Simulation summary

| Compound | Symmetry | System | Theory | Remark | Result | experiment |
|---|---|---|---|---|---|---|
| LiNbO3-type SnZnO3 | - | phosphorus substituting for tin (P_{Sn}), 1 in 8 | GGA-PBEsol | - | ΔE_sub 1.2 eV | - |
| AlGa5N3P3 | Cm | neutral phosphorus-site vacancy (V_{P}) (site 1 of 3), 36-atom cell, from the pure elements | BEEF-vdW | doubtful: it includes the strain energy of another functional's geometry | ΔEf 2.1 eV | - |
| TiWZr2Te8 | C2/m | freestanding sheet, 1 layer | rVV10 | - | avg. NN distance rNN 2.832 Å; vertical distance between the top and bottom atoms 3.722 Å; a-axis lattice constant 6.622 Å; cell parameter along the b axis 7.701 Å | - |
| Au2Nb3 | I4/mmm | ruthenium substituting for niobium (Ru_{Nb}) (next to 2 Au and 12 Nb), 1 in 15 | r²SCAN | - | ΔE_sub 0.2 eV | - |
| NbPt3Al2 | P4/mmm | (101) surface, 5.5 Å film | SevenNet-l3i5 (machine-learned potential) | - | surface energy 1.4 J/m² | - |
| W2Ta5Ti5 | C2/m | neutral tungsten antisite on the tantalum site (W_{Ta}) (site 3 of 3), 36-atom cell, from the pure elements | PET-OMAD-S (machine-learned potential) | - | ΔEf -0.2 eV | - |
| Pd2Au5Zn | Pbam | Ni substituting for Au (site 3 of 3), 1 in 20 | r²SCAN | - | ΔE_sub 0.6 eV | - |
| stannite SnHgCu2Se4 | I-42m | zirconium substituting for copper (Zr_{Cu}), 10% Zr | r²SCAN | - | computed HOMO-LUMO gap 0.000 eV | - |
| Cd2Ba2SeS3O16 | P1 | - | MACE-MPA-0 (machine-learned potential) | - | heat of formation -1.8 eV atom⁻¹ | - |
| zinc-blende CdTe | F-43m | - | sX-LDA | - | computed largest gap near EF 1.301 eV; computed HOMO-LUMO gap 1.301 eV | band gap 1.56 eV (bulk) |
| BaTeSe | Imm2 | (100) surface plane, 8.7 Å film | GGA-PBEsol | - | surface energy 0.5 J/m² | - |
| CoGa2Al6 | P-62m | (10-10) surface, 11.8 Å film | r²SCAN | - | surface energy 1.0 J/m² | - |